First-principles data

At the r2SCAN+SOC level, yttrium replacing vanadium in V2GaC MAX phase (25% Y doping) (remark: doubtful: the average over energy may be far from the value at the Fermi level itself, and can even change the other way) shows a N(E) within ~0.4 eV of EF of 0.535 states/eV per atom. According to mBEEF, the (11-20) face of YTlGeBr6 (space group P312) (14.4 Å thick film) (remark: doubtful: it includes the strain energy of another functional's geometry) has an E_surf of 0.2 J/m². At the PBEsol level, SrYAuSe3 (space group P21/m) (remark: doubtful: the gap is so narrow that the bands may be inverted) shows a hole effective mass (harmonic mean over directions) of 0.285 m₀. According to LDA, K2PdS2 (space group Cmc21) has a CBM effective mass of 0.71 m₀. According to MACE-MPA-0 (machine-learned potential), platinum replacing cobalt in CoNi3Ge2Si2 (space group Amm2) (1 in every 4 substituted) has a substitutional energy of -0.1 eV. According to HSE03, Pd15WAl32 (space group Im-3m) (remark: doubtful) has a N(E) within ~0.4 eV of EF of 0.327 states/eV per atom. At the PBEsol level, ordered Cd0.2Hg0.8S0.4Se0.6 (space group I-4m2) shows a B0 of 55 GPa. At the PBEsol level, tin replacing cobalt in CoNi2AuN (space group P4/mmm) (1 in every 6 substituted) shows a N(E) within ~0.4 eV of EF of 1.019 states/eV per atom, a degree of spin polarisation around EF of -37.48 %, a total spin moment ms of the cell of 7.428 μ_B and a largest on-site spin moment of 1.223 μ_B. According to HSE06, a (0001) thin film of Ti4In3 (thickness ≈ 12 Å, indexed as {0001} in the underlying hexagonal cell) has a N(E) within ~0.2 eV of EF of 0.617 states/eV per atom. At the PBEsol level, a neutral Rb vacancy in Cs3RbHg2Sn2 (space group Pm) (32-atom cell) shows a mean outward relaxation of the nearest neighbours around the defect of -0.043 Å and a maximum host-atom displacement of 0.724 Å. According to r²SCAN, a neutral B interstitial in SrPdSb (space group P63/mmc) (24-atom cell, from the pure elements) (remark: doubtful) has a formation enthalpy of 1.5 eV. At the PBEsol level, the (100) surface of WMo2Ge6 (space group Fmmm) (7.0 Å film) shows a workfunction of 4.4 eV. According to PBEsol, Y16Sc3Al5O36 (space group P1) has a formation energy per atom of -3.5 eV per atom. According to HSE06, V2Zn3HgGa2 (space group Fmmm) has a mean atomic volume of 15 Å3/atom. According to GAM, LaZn2In (space group Pmma) (remark: doubtful: it includes the strain energy of another functional's geometry) has a formation energy per atom of -0.3 eV per atom. At the HISS level, the (10-10) face of MgY2Rh3 (space group P-3m1) (8.1 Å thick film) shows a calculated bandgap energy of 0.0 eV. According to r²SCAN, Cd2OSe (space group Pnma) has a mean atomic volume of 20 Å3/atom. According to HSEsol, ordered SnS0.5Se1.5 (space group Pmn2_1) has a calculated bandgap energy of 1.3 eV. At the r²SCAN level, silver replacing gold (14-fold site) in Ca4Au3Sb (space group I4/mmm) (1 in every 12 substituted) shows a N(E) within ~0.4 eV of EF of 0.431 states/eV per atom. At the r²SCAN level, a neutral missing calcium atom in SrCa2LaNi (space group P4/mmm) (30-atom simulation cell, with respect to the elemental phases) shows a formation enthalpy of 1.2 eV. At the HSE06 level, tavorite-type LiCoSO4F shows a calculated widest DOS gap near the Fermi level EF of 4.838 eV, a calculated HOMO-LUMO energy gap ΔEHL of 4.838 eV and a largest on-site spin moment of 2.723 μ_B. At the HSE06 level, Zn3Al3Ga2 (space group R-3m) (remark: doubtful: it relaxed to a cell whose proportions differ from the given one's by over 8%) shows a N(E) within ~0.4 eV of EF of 0.286 states/eV per atom, a highest Γ-point phonon frequency of the simulation cell of 302.4 cm⁻¹ and an energy of mixing ΔE_mix (reference states: Zn3Ga5 and Zn3Al5, both in space group R-3m) of 4.313 meV atom⁻¹. At the HSE06 level, ordered TiTa0.5Nb0.5RuAl5 (space group I4/mmm) shows a N(E) within ~0.4 eV of EF of 0.492 states/eV per atom, a highest Γ-point phonon frequency of the simulation cell of 383.4 cm⁻¹ and an energy of mixing ΔE_mix (reference states: TiTaRuAl5 and TiNbRuAl5, both in space group P4/mmm) of -0.297 meV atom⁻¹. According to HSE06, the (010) face of Ru2CoNiGe4 (space group Cm) (3.7 Å thick film) has a N(E) within ~0.2 eV of EF of 0.562 states/eV per atom. At the PBEsol level, a neutral Bi vacancy in Ba3ScBi2O9 (space group P-3m1) (30-atom cell, from the pure elements) shows a formation enthalpy of 8.2 eV. According to r²SCAN, InGa3Se4Te4 (space group P1) has a CBM effective mass of 0.25 m₀. At the PBEsol level, a (11-20) thin film of Ti2InN (thickness ≈ 9 Å, indices referred to the ordered cell, Tl substituted for the outermost In) shows an average nearest-neighbor distance ⟨dNN⟩ of 2.241 Å, a thickness t measured between outermost atomic centres of 8.274 Å and a shortest interatomic distance between a substituted site and the remainder of the film of 3.121 Å. At the PBEsol level, cadmium replacing copper in KCuTe (space group P6_3/mmc) (1 in every 8 substituted) (remark: doubtful: the moment doesn't fit the electron count, so bands are partly filled on this k-mesh) shows a total spin moment ms of the cell of 0.538 μ_B and a largest on-site spin moment of 0.066 μ_B. At the HSE06 level, Te substituting for Sc in YScO3 (space group Pnma) (1 in 8) (remark: doubtful: the cell may not be fully relaxed) shows a calculated widest DOS gap near the Fermi level EF of 1.622 eV, a calculated HOMO-LUMO energy gap ΔEHL of 1.259 eV and a largest on-site spin moment of 0.212 μ_B. When YScO3 (amorphous) is measured, the band gap is 6.0 eV (film). According to PBEsol, a neutral ruthenium-on-niobium antisite defect in NbRuGe (space group P-6m2) (36-atom supercell) has a N(E) within ~0.4 eV of EF of 0.532 states/eV per atom. At the PET-OMat-S (machine-learned potential) level, a neutral Te-on-As antisite in Pd7ZnAs2Te2 (space group I4/mmm) (24-atom cell, from the pure elements) shows a formation enthalpy of 0.1 eV. According to PBEsol+SOC, RbNdS2 (space group R-3m) has a largest on-site spin moment of 2.834 μ_B and a maximum absolute local orbital moment of 1.865 μ_B.